Calculated properties

| Crystal | Space group | Theory | V/N [Å³ per atom] |
|---|---|---|---|
| trigonal YbAl₂Si₂ | P3̄m1, No. 164 | r2SCAN meta-GGA | 20.1 |
| tetragonal TlCuSe | P4/nmm, No. 129 | r2SCAN+rVV10 | 22.3 |